First-principles data

Task: estimate the HSE06 result for Hf on Al's site next to a vacancy of O in alpha-Al2O3 (space group R-3c) (charge -2, spin 1/2, about C1 symmetry, nucleus: Al with 3 O at 1.78 to 1.88 Å, 2.57 Å from the atom with the most spin).
Answer: ²⁷Al C$_Q$ -15.0 MHz, asymmetry of the EFG tensor 0.59, spin density integrated over the atom's Voronoi cell 0.052 electrons, N$_s$↑ − N$_s$↓ in the atom's PAW sphere 0.011 electrons, PAW-sphere p spin population of the atom 0.009 electrons and d-projected spin magnetization within the atom's PAW sphere 0.003 electrons

Task: estimate the DD-PBE0 on HSE06 geometries result for Y on Al's site next to a vacancy of N in wurtzite AlN (space group P63mc) (charge -2, spin 1/2, about Cs symmetry, nucleus: Al with 4 N at 1.86 to 1.90 Å, 5.3 Å from the atom with the most spin, mean of 2 alike).
Answer: ²⁷Al C$_Q$ -3.14 MHz and spin density integrated over the atom's Voronoi cell 0.012 electrons

Q: What does DD-PBE0 on HSE06 geometries give for Al on Y's site next to a vacancy of O in cubic Y2O3 (space group Ia-3) (charge +1, spin 1/2, on the Y site with 6 O at a mean 2.28 Å, about C1 symmetry, nucleus: Al with 4 O at 1.83 to 1.88 Å, part of the defect, 3.72 Å from the atom with the most spin)?
A: The ²⁷Al C$_Q$ is 3.60 MHz and the spin density integrated over the atom's Voronoi cell is 0.026 electrons.

Q: What does PBEsol on HSE06 geometries give for Al on B's site next to Be on B's site in h-BN (space group P63/mmc) (at the measured lattice, charge 0, spin 1/2, about C1 symmetry, nucleus: Al with 4 N at 1.75 to 2.03 Å, part of the defect, 1.79 Å from the atom with the most spin) (remark: the sign means little, as η is near 1)?
A: The ²⁷Al C$_Q$ is -12.3 MHz.